DFT results

RPBE ΔSCF on r²SCAN+rVV10 geometries run on half-monolayer (2×1) phase of O in triply coordinated sites on Mo(110), surface Mo atom (bonded to 2 O and 10 Mo, and to O of the adsorbate; 1.1 Å below the adsorbate-free surface's top heavy atom) beside intact adsorbed W(CO)6, 0.89 nm⁻² coverage (remark: its lab check passed, but had no case like this; at best metastable, as a reacted form is lower) finished: BE(Mo 3d5/2) relative to the Fermi edge with single-line experimental calibration = 228.25 eV, Mo 3d5/2 CLS relative to the substrate component = 0.35 eV